3R-silver cobalt oxide by r2SCAN with spin-orbit coupling => inversion energy by r2SCAN (negative if inverted) 2.99 eV
rhombohedral CaGa2As2 (R-3m) by r2SCAN with spin-orbit coupling => inversion energy by r2SCAN (negative if inverted) 0.10 eV
rhombohedral SrPb2P2 (R-3m) by r2SCAN with spin-orbit coupling => inversion energy by r2SCAN (negative if inverted) 0.11 eV
Ba2Pb (P63/mmc) by r2SCAN with spin-orbit coupling => inversion energy by r2SCAN (negative if inverted) -1.05 eV
trigonal Mg2HgSb2 (P3m1) by r2SCAN with spin-orbit coupling => inversion energy by r2SCAN (negative if inverted) 0.25 eV
CsGaPb2 (P4/mmm) by r2SCAN with spin-orbit coupling => inversion energy by r2SCAN (negative if inverted) 0.48 eV
Sr2PtBi (I4/mmm) by r2SCAN with spin-orbit coupling => inversion energy by r2SCAN (negative if inverted) 0.40 eV
rhombohedral TlIrBr6 (R-3) by r2SCAN with spin-orbit coupling => inversion energy by r2SCAN (negative if inverted) 0.01 eV